Simulation summary

According to HSE06, on r2SCAN's cells, Cu3GaTiSe4 (P-43m) has a HSE06 gap's slope with pressure of -121.0 meV per GPa.

According to r2SCAN meta-GGA, Rb₂NaZrF₆ (#139) has a volume of 16.7 Å³/atom.